First-principles data

crystal, space group, functional, electronic DOS in a window of about ±0.2 eV centered on the Fermi energy [states/eV per atom]
NbWSe₃Te, "P3m1, trigonal", LDA, 0.694